crystal & case & method & remark & result \\
\hline
Cl-terminated Si0.5Ge0.5(100)-(2×1) with one Cl per dimer atom & etch step Cl2(g) → Cl (on the site's neighbour Ge and the site's own Ge) + Cl (on the site's own Ge), with the surface's Ge-Ge parted (the first reaction of Cl2 near the Ge-Si back bond of (*Ge)(*Si)GeCl2; once the site has reacted with 1 Cl2), at a site with one Ge that starts bonded to Cl at 2.18, Cl at 2.27, Si at 2.44 and Ge at 2.52 Å, 1.22 nm² cell & r2SCAN+rVV10 & includes the strain of a crowded layer; one random arrangement of the alloy & TS bond distance of the Cl–Cl bond cleaved in the reaction 2.09 Å \\
monolayer WS2 & etch step Cl2(g) → Cl (held as an anion, near the surface but with no covalent bond to it) + Cl (on 1 S) (Cl2 breaking its Cl-Cl bond), 1.39 nm² surface cell & r2SCAN+rVV10 & - & r‡(Cl-Cl), bond cleaved in the reaction 3.12 Å; ν_imag of the transition state (lower bound) 100 cm^-1 \\